* rhombohedral As$_2$Cs$_4$Zn (space group R-3m): DFT (LDA) E$_f$ -0.5 eV per atom
* rhombohedral AlGa$_3$Mg$_2$O$_8$ (space group R-3m): MACE-MPA-0 (machine-learned potential) E$_f$ -2.5 eV per atom